First-principles data

(100)-oriented rutile vanadium dioxide surface in P4<sub>2</sub>/mnm, No. 136, t<sub>film</sub> = 6.8 Å by PBEsol (remark: doubtful: differences from other cells or methods may come from unequal k-meshes, smearings or other settings) => largest spin moment on one atom 1.071 μB